Computed values

[r²SCAN] low-density a-InGaZnO4 (ρ = 4.75 g/cm³), O atom (bonded to 1 In, 1 Ga and 1 Zn; 3.02 Å from the defect) at interstitial H (charge -1; as H on metal; nearest metals Zn at 1.6 Å, In at 2.1 Å, Zn at 2.1 Å, Ga at 3.0 Å and In at 3.2 Å) (remark: such values missed their lab check; a learned potential made the glass; usually not the lowest form at this charge): ¹⁷O NMR quadrupolar coupling parameter C_Q = 4.03 MHz, asymmetry η_Q of the quadrupole coupling tensor = 0.33